Simulation summary

rev-vdW-DF2 gives SiOH on Ru(0001) (remark: this method missed its lab check) a formation energy E_f with respect to gaseous H2O, SiH4 and H2 of -2.55 eV.
optB88-vdW//rev-vdW-DF2 gives CH3CO adsorbed on the (100) facet of RuAl with Al as the terminating layer (remark: the same calculation in rev-vdW-DF2 missed its lab check) a formation energy E_f with respect to gaseous CH4, H2O and H2 of 1.29 eV.
rev-vdW-DF2 gives silicon adatom on bromine-precovered molybdenum (110) (6.2 × 10¹⁴ Br atoms/cm²) (slab cell with a surface area of 1.12 nm²) (remark: this method missed its lab check on clean surfaces) a formation energy with SiH4(g) and H2(g) as reference states of -0.55 eV and a weakening of adsorption relative to the clean surface (positive if weaker) of 0.60 eV.
r2SCAN+rVV10//rev-vdW-DF2 gives SiCH3 adsorbed on Si-terminated IrSi(011) (axes b < a < c) (remark: the same calculation in rev-vdW-DF2 missed its lab check) a formation energy E_f with respect to gaseous CH4, SiH4 and H2 of -0.95 eV.
r2SCAN+rVV10//rev-vdW-DF2 predicts that adsorbed Co(CH3CH(CH3)NC(CH2)NCH(CH3)CH3) fragment on the Si-terminated (111) facet of CoSi2 (remark: the same calculation in rev-vdW-DF2 missed its lab check) has an energy of formation from Co(s), CH4(g), NH3(g) and H2(g) of 6.51 eV.
optB88-vdW//rev-vdW-DF2 gives CHCHCHCHCH on the Si-terminated (021) facet of TiSi2 in the C49 structure (axis convention a < c < b) (remark: the same calculation in rev-vdW-DF2 missed its lab check) a formation energy with CH4(g) and H2(g) as reference states of 5.11 eV.
rev-vdW-DF2 predicts that Ti(C2H4)I3 adsorbed on the (110) facet of Al3Ti with Al as the terminating layer (remark: this method missed its lab check; some starts fell apart, so it may be short-lived) has an energy of formation from Ti(s), CH4(g), HI(g) and H2(g) of -3.80 eV.
RPBE//rev-vdW-DF2 predicts that CH3N(CH2)CH3 on Ir(111) (remark: the same calculation in rev-vdW-DF2 missed its lab check) has a formation energy E_f with respect to gaseous CH4, NH3 and H2 of 3.22 eV.
r2SCAN meta-GGA gives an N vacancy near the interface of SiO2 on Si3N4 (0.3 Å into the amorphous Si3N4 from interface 2, site bonded to 3 Si, EF at the VBM of amorphous Si3N4, vs. N2 molecules) (remark: one site in one model; not checked against measurements) a defect formation energy E_f for q = +1 of 1.50 eV, a defect formation energy E_f for q = 0 of 4.11 eV and a defect formation energy E_f for q = -1 of 5.56 eV.
DD-PBE0 gives an interstitial O2 molecule in amorphous InGaZnO4 (cooled at 270 K/ps) (at a site beside a void where it rests at charge 0 as a triplet O2 molecule, with O bonded to no metal, and O bonded to In at 2.52 Å, Fermi level at the conduction band minimum, against O2 gas) (remark: a learned potential made the glass; not checked against measurements, and a related check on crystals missed; without dispersion; one site in one model) an E^f (q = 0) of 0.91 eV, an E^f (q = -1) of -0.19 eV and an E^f (q = -2) of -0.76 eV.
rev-vdW-DF2 predicts that Ti(N(CH3)2)2(CH3)Cl adsorbed on Al-terminated γ-TiAl(110) (remark: this method missed its lab check) has a formation energy referenced to solid Ti and gas-phase CH4, NH3, HCl and H2 of -0.13 eV.
RPBE//rev-vdW-DF2 gives ScCp adsorbed on Al/Sc-terminated Al3Sc(111) precovered with 13.8 Al per nm² (slab cell with a surface area of 1.16 nm²) (remark: the same calculation in rev-vdW-DF2 missed its lab check on clean surfaces) a formation energy relative to Sc(s), CH4(g) and H2(g) of 4.88 eV and a weakening of adsorption relative to the clean surface (positive if weaker) of 0.20 eV.
optB88-vdW//rev-vdW-DF2 predicts that cyclo[C(CH)CHCHCHCH] adsorbed on Rh(111) (remark: the same calculation in rev-vdW-DF2 missed its lab check) has a formation energy with CH4(g) and H2(g) as reference states of 5.29 eV.
HSE06 hybrid DFT gives N-doped amorphous In-Ga-O (one N_O, In:Ga = 1:1) (in place of an O atom that was bonded to Ga at 1.88 and 1.90 Å and In at 2.18 Å, Fermi level at the bottom of the conduction band, with 1/2 N2 and 1/2 O2 as references) (remark: a learned potential made the glass; not checked against measurements, and a related check on crystals missed; a single hole may be bound too weakly; one site in one model; may include the glass's own relaxation) an E^f (q = 0) of 4.59 eV.
HSE06 hybrid DFT predicts that substitutional F at the O site in a-InGaZnO with In:Ga:Zn = 4:2:3 (EF at CBM, vs. ½F2 and ½O2, original O-site coordination: 1 Zn (2.08 Å) + 3 In (2.11, 2.18, 2.21 Å)) (remark: a learned potential made the glass; not checked against measurements; one site in one model) has an E^f (q = +1) of -1.12 eV and an E^f (q = -1) of 0.78 eV.
r2SCAN+rVV10//rev-vdW-DF2 gives SiClN(CH3)2 adspecies on the Si termination of tetragonal WSi2(112) (remark: the same calculation in rev-vdW-DF2 missed its lab check) an E_form relative to CH4, NH3, SiH4, HCl and H2 gases of -0.46 eV.
r2SCAN+rVV10//rev-vdW-DF2 gives Ir(CO)3 adsorbed on Al/Ir-terminated IrAl(110) (remark: the same calculation in rev-vdW-DF2 missed its lab check) an energy of formation from Ir(s), CH4(g), H2O(g) and H2(g) of 4.26 eV.
r2SCAN+rVV10//rev-vdW-DF2 predicts that MoH2Cp adsorbed on Si-terminated hexagonal MoSi2(10-11) (remark: the same calculation in rev-vdW-DF2 missed its lab check) has a formation energy relative to Mo(s), CH4(g) and H2(g) of 3.99 eV.
optB88-vdW//rev-vdW-DF2 predicts that CHCHCHCHCH on Ni(111) (remark: the same calculation in rev-vdW-DF2 missed its lab check) has a formation energy with CH4(g) and H2(g) as reference states of 4.86 eV.
r2SCAN+rVV10//rev-vdW-DF2 gives Ti(HN(CH3)2)(N(CH3)2)(NH2) adsorbed on N/Ti-terminated TiN(100) (remark: the same calculation in rev-vdW-DF2 missed its lab check) an energy of formation from Ti(s), CH4(g), NH3(g) and H2(g) of 0.90 eV.
optB88-vdW//rev-vdW-DF2 gives Co(CH2CHCH)(CO)3 on Co(0001) (remark: the same calculation in rev-vdW-DF2 missed its lab check) an energy of formation from Co(s), CH4(g), H2O(g) and H2(g) of 6.50 eV.
HSE06 hybrid DFT gives an N vacancy near the interface of Si3N4 on the polar faces of GaN (5.5 Å into the amorphous Si3N4 from interface 1, the Ga face, (0001), of GaN against Si3N4, at a site bonded to 3 Si, Fermi level at the VBM of GaN, against N2 molecules) (remark: one site in one model; not checked against measurements) a defect formation energy E_f for q = +1 of -0.30 eV.
optB88-vdW//rev-vdW-DF2 predicts that AlHI* on Al/Rh-terminated RhAl(110) (remark: the same calculation in rev-vdW-DF2 missed its lab check; a bond is so stretched that an adsorbate may be little more than its pieces) has a formation energy with respect to solid Al and gas-phase HI of -3.02 eV.
r2SCAN+rVV10//rev-vdW-DF2 gives Al(CH3CH(CH2)CH3)Cl adsorbed on Al-terminated θ-CuAl2(001) (remark: the same calculation in rev-vdW-DF2 missed its lab check) an energy of formation from Al(s), CH4(g), HCl(g) and H2(g) of 0.60 eV.